Q: What does r2SCAN-D4//ωB97X-D3(BJ) give for the gas-phase dissociative electron attachment e⁻ + InCl2(StBu) → InCl(StBu) + Cl⁻ (remark: not checked against measurements)?
A: The thermochemical onset at 0 K is 0.19 eV.